Simulation summary

bilayer Ga2Se3 in the α-In2Se3 structure with oppositely polarized layers (tetrahedral sides inward, AcBbA BcCaB stacking), sites lettered from the bottom, anions in capitals; rev-vdW-DF2 with spin-orbit coupling (remark: not checked against measurements); change in average atomic-site electrostatic potential from the bottom layer to the top layer -26.0 mV